When a Si atom (in ClH2Si; bonded to 2 H and Cl, and to N of the surface) of reacted SiH2Cl2 (split into ClH2Si (on N and Si) and Cl (on Si)) on clean (0001) surface of β-Si3N4 (adsorption density 0.67 nm⁻²) is calculated with r2SCAN ΔSCF on r2SCAN+rVV10 geometries (remark: not checked against measurements; the surface is metastable, as it has a lower form; other products may be lower), the core-level Si 2p3/2 binding-energy shift (relative to Si bonded to 2 H and 2 Cl in gaseous SiH2Cl2) is -1.07 eV, the initial-state part of the Si 2p3/2 shift (relative to Si bonded to 2 H and 2 Cl in gaseous SiH2Cl2) is 0.37 eV and the final-state (screening) part of the Si 2p3/2 shift (relative to Si bonded to 2 H and 2 Cl in gaseous SiH2Cl2) is -1.44 eV.

When the Si-terminated PtSi(011) slab with one N atom substituted for Si in its uppermost atomic plane (axis convention b < a < c, N relaxes away from the substitutional site) is calculated with r2SCAN+rVV10 on rescaled rev-vdW-DF2 geometries (remark: the same calculation in rev-vdW-DF2 missed its lab check on pure metals), the substitution energy (N taken from gaseous NH3 minus 3/2 H2, Si returned to solid Si) is 3.01 eV.